First-principles data

WSi₂ (tungsten silicide) (No. 139) / RPBE on rescaled r2SCAN geometries (remark: not checked against measurements) / ballistic conductance per cross-sectional area of the bulk crystal for [001] transport at 300 K 0.142 ×10¹⁵ S/m²
WC (P-6m2) / PBEsol on rescaled r2SCAN geometries (remark: not checked against measurements) / ballistic conductance per cross-sectional area of the bulk crystal for [101̄0] transport at 300 K 0.303 ×10¹⁵ S/m²
NbAs (I41md) / PBEsol + non-self-consistent spin-orbit coupling on rescaled r2SCAN geometries (remark: not checked against measurements) / ballistic conductance per cross-sectional area of the bulk crystal for [010] transport at 300 K 0.0464 ×10¹⁵ S/m²
Ir (iridium) (No. 225) / r2SCAN (remark: not checked against measurements) / ballistic conductance per cross-sectional area of the bulk crystal for [101̄] transport at 300 K 2.01 ×10¹⁵ S/m²
AlPt (No. 198) / RPBE on rescaled r2SCAN geometries (remark: not checked against measurements) / ballistic conductance per cross-sectional area of the bulk crystal for [110] transport at 300 K 0.226 ×10¹⁵ S/m²
MoP (molybdenum monophosphide) (No. 187) / RPBE on rescaled r2SCAN geometries (remark: not checked against measurements) / ballistic conductance per cross-sectional area of the bulk crystal for [12̄10] transport at 300 K 0.604 ×10¹⁵ S/m²
Ni₂Si (dinickel silicide) (No. 62) / r2SCAN (remark: not checked against measurements) / ballistic conductance per cross-sectional area of the bulk crystal for [001] transport at 300 K 0.604 ×10¹⁵ S/m²
CoAl (cobalt monoaluminide) (No. 221) / r2SCAN on rescaled PBEsol geometries (remark: not checked against measurements) / ballistic conductance per cross-sectional area of the bulk crystal for [001] transport at 300 K 0.416 ×10¹⁵ S/m²
Nb (columbium) (No. 229) / PBEsol on rescaled r2SCAN geometries (remark: not checked against measurements) / ballistic conductance per cross-sectional area of the bulk crystal for [100] transport at 300 K 1.98 ×10¹⁵ S/m²
NbP (niobium monophosphide) (No. 109) / PBEsol + non-self-consistent spin-orbit coupling on rescaled r2SCAN geometries (remark: not checked against measurements) / ballistic conductance per cross-sectional area of the bulk crystal for [001] transport at 300 K 0.0249 ×10¹⁵ S/m²
TaSi₂ (tantalum disilicide) (No. 180) / RPBE on rescaled r2SCAN geometries (remark: not checked against measurements) / ballistic conductance per cross-sectional area of the bulk crystal for [21̄1̄0] transport at 300 K 0.370 ×10¹⁵ S/m²
ZrN (zirconium(III) nitride) (No. 225) / PBEsol on rescaled r2SCAN geometries (remark: not checked against measurements) / ballistic conductance per cross-sectional area of the bulk crystal for [011] transport at 300 K 1.14 ×10¹⁵ S/m²
RuSi (ruthenium monosilicide) (No. 221) / PBEsol + non-self-consistent spin-orbit coupling on rescaled r2SCAN geometries (remark: not checked against measurements) / ballistic conductance per cross-sectional area of the bulk crystal for [010] transport at 300 K 0.439 ×10¹⁵ S/m²
RuAl (ruthenium monoaluminide) (No. 221) / PBEsol + non-self-consistent spin-orbit coupling on rescaled r2SCAN geometries (remark: not checked against measurements) / ballistic conductance per cross-sectional area of the bulk crystal for [011] transport at 300 K 1.34 ×10¹⁵ S/m²
Os (osmium) (No. 194) / RPBE on rescaled r2SCAN geometries (remark: not checked against measurements) / ballistic conductance per cross-sectional area of the bulk crystal for [0001] transport at 300 K 1.41 ×10¹⁵ S/m²
Al (aluminium) (No. 225) / r2SCAN (remark: not checked against measurements) / ballistic conductance per cross-sectional area of the bulk crystal for [12̄1] transport at 300 K 1.42 ×10¹⁵ S/m²